{"formula": "C54 TiGe2", "sg": "Fddd", "case": "(010) surface, 10.7 Å film", "xc": "r²SCAN", "work function Φ [eV]": 4.68}
{"formula": "Ru2Co (11-20) surface", "sg": "P-6m2", "case": "5.3 Å slab", "xc": "BLYP", "work function Φ [eV]": 3.85}
{"formula": "InSn3", "sg": "P-6m2", "case": "(11-20) surface, 4.9 Å film", "xc": "PBEsol", "work function Φ [eV]": 4.18}
{"formula": "Ti3Nb2Al2 (0001) surface", "sg": "R-3m", "case": "6.7 Å slab", "xc": "PBEsol", "work function Φ [eV]": 3.30}
{"formula": "Sr2Ca6Ir (111) surface", "sg": "Fm-3m", "case": "19.5 Å slab", "xc": "HSE06", "work function Φ [eV]": 2.71}
{"formula": "IrCo6Ni5 (001) surface", "sg": "Immm", "case": "10.4 Å slab", "xc": "LDA", "work function Φ [eV]": 4.55}
{"formula": "Rh2B", "case": "(001) surface slab, thickness of about 8 Å, with substitution of the outermost Rh by Pd", "xc": "HSE06", "work function Φ [eV]": 4.81}
{"formula": "Pt2ZnGa2 (100) surface", "sg": "P4/mbm", "case": "6.9 Å slab", "xc": "vdW-DF-C09", "work function Φ [eV]": 4.62}